Task: estimate the HISS result for a (010)-oriented surface of orthorhombic Sc$_2$HfNiCu$_2$Al$_3$ (space group Amm2) (17.9 Å thick film).
Answer: density of states within about 0.2 eV of the Fermi level 0.394 states/eV per atom

Task: estimate the r2SCAN+D3(BJ) result for orthorhombic Zr$_2$NiPdBi$_2$ (space group Pmm2).
Answer: volume 23.0 Å³/atom

Task: estimate the rVV10 result for an ultrathin sheet of monoclinic TaSnSSe$_3$ (space group Pm) (2-layer slab) (remark: doubtful).
Answer: work function 5.42 eV

Task: estimate the MACE-MPA-0 (machine-learned potential) result for O substituting for P in AgCu5P (space group P4/mmm) (1 in 4).
Answer: substitution energy -0.04 eV

Q: What does PBEsol give for K substituting for La (3-fold site) in La7Pt2Te2 (space group Imm2) (1 in 21)?
A: The density of states within about 0.4 eV of the Fermi level is 1.082 states/eV per atom.

Q: What does PBEsol give for tetragonal Co$_8$Si (space group I4/mmm)?
A: The volume is 10.4 Å³/atom.

Task: estimate the r2SCAN result for the Fe$_\text{Cu}$ defect in cubic LiCu$_2$Si (space group Fm$\bar{3}$m) (on 1 of 16 sublattice sites).
Answer: substitution energy 0.35 eV

Q: What does r2SCAN give for a (101)-oriented surface of tetragonal Ag$_2$CdI$_4$ (space group I$\bar{4}$2m) (17.0 Å thick film)?
A: The ionization potential is 6.32 eV.